Computed values

[r²SCAN+rVV10//rev-vdW-DF2] CCHCCC on Al/Ru-terminated RuAl(110) (remark: the same calculation in rev-vdW-DF2 missed its lab check; the slab's lower magnetic state isn't used): formation energy relative to CH₄(g) and H₂(g) = 7.55 eV